| crystal | space group | case | method | remark | result | lab value |
|---|---|---|---|---|---|---|
| Ga6Al2AsSb7 | P3m1 | neutral Ga vacancy (site 5 of 6), 48-atom cell | r²SCAN+D3(BJ)-ATM | doubtful: the moment doesn't fit the electron count, so bands are partly filled on this k-mesh | M_tot per cell 0.881 μ_B; max. atomic spin moment ms 0.219 μ_B | - |
| Co3Pd3HfGe4 | Pm, #6 | - | r²SCAN | - | volume per atom 14.4 Å³/atom | - |
| Cu4SnSb | F-43m, #216 | neutral Sb-on-Cu antisite (SbCu), 24 atoms per supercell | r²SCAN | - | mean outward relaxation of the nearest neighbours around the defect 0.112 Å; maximum host-atom displacement Δr_max 0.428 Å | - |
| Rb2CaZn2Se4 | C2/m, #12 | - | r²SCAN | doubtful | directionally averaged hole effective mass (harmonic mean) 0.845 m_e | - |
| Pt4Cu5 | I4/mmm | (100) surface, 7.9 Å film | GGA-PBEsol | - | work function φ 4.96 eV | - |
| Nb2GaN | P63/mmc | (10-10) surface, 10.8 Å film | HSEsol | - | density of states within about 0.2 eV of the Fermi energy 0.378 states/eV per atom | - |
| ordered Ga2Te2.5Se0.5 | P1, #1 | - | r²SCAN | - | volume per atom 31.1 Å³/atom | - |
| Sr3Zn8Ga3 | P-1 | neutral Ga vacancy (5-fold site), 28-atom cell, from the pure elements | r²SCAN | - | defect formation energy 1.14 eV | - |
| SrAs2Se2S2 | P1, #1 | - | r²SCAN | - | E_f -0.76 eV per atom | - |
| AgInSe2 | Pna21 | - | CAM-B3LYP | - | computed band-gap energy 3.59 eV | AgInSe2 (I-42d): band gap = 1.18 eV |
| SrCaNI | P-6m2, #187 | neutral Sr vacancy (VSr), 32 atoms per supercell | DD-r²SCANH | - | computed maximum gap around the Fermi energy 1.482 eV; M_tot per cell 2 μ_B; max. atomic spin moment ms 0.461 μ_B | - |
| ZnSe (101) | P4_2/mnm, #136 | 10.4 Å thick | r²SCAN | - | IP 6.02 eV | ZnSe (F-43m): ionisation energy = 6.82 eV (vacuum-cleaved surface) |
| HgTe | F-43m, #216 | Cl-for-Te substitution (ClTe), site fraction 1/16 | PET-MAD-S 1.6 (machine-learned potential) | - | ΔE_sub -0.64 eV | - |
| HfCo2NiSi5 | P3m1, #156 | neutral Si vacancy (VSi) (site 4 of 5), 36-atom cell, chemical potentials of the pure elements | optB86b-vdW | doubtful: it includes the strain energy of another functional's geometry | defect formation energy 2.48 eV | - |
| Ca2LaN2 | R-3m, #166 | - | PET-OMAD-S (machine-learned potential) | without LO-TO splitting | maximum zone-center phonon frequency (no LO-TO splitting) 476 cm⁻¹ | - |
| Rb2NaIrBr6 (10-10) | P-3m1, #164 | 19.1 Å thick | vdW-DF-cx | doubtful: it includes the strain energy of another functional's geometry | γ_surf 0.17 J m-2 | - |
| Ta2WS5Se | Cm, #8 | 2D sheet, 1 monolayer | r²SCAN+D3(BJ) | - | density of states within about 0.2 eV of the Fermi energy 0.543 states/eV per atom | - |
| CsReF6 | R-3 | Br substituting for F, 1 in 18 | DFT-LDA | - | M_tot per cell 6 μ_B; max. atomic spin moment ms 1.493 μ_B | - |
| HfAlC2 | P4/mmm, #123 | neutral C vacancy (VC) (next to 4 Al and 2 Hf), 32-atom cell, chemical potentials of the pure elements | optB88-vdW | doubtful: it includes the strain energy of another functional's geometry | defect formation energy -2.90 eV | - |
| HfTiTa2Ge2 (100) | I4mm, #107 | 7.6 Å thick | GGA-PBEsol | - | density of states within about 0.2 eV of the Fermi energy 1.109 states/eV per atom | - |
| double perovskite MgLa2GeO6 | - | Ta-for-Mg substitution (TaMg), site fraction 1/4 | r²SCAN | - | ΔE_sub 4.81 eV | - |
| La4YGa5 (101) | P4/mmm, #123 | 7.2 Å thick | HSE | - | density of states within about 0.2 eV of the Fermi energy 0.577 states/eV per atom | - |
| InAl5Sb5As | Pm, #6 | - | r²SCAN | - | average distance between Sb and its 4 nearest neighbours 2.689 Å; average distance between As and its 4 nearest neighbours 2.577 Å | - |
| Ba2CoN2 | - | (001) film, about 13 Å thick (on the ordered crystal's own axes), with O for the outermost N | r²SCAN | - | net spin moment 0.41 μ_B/atom | - |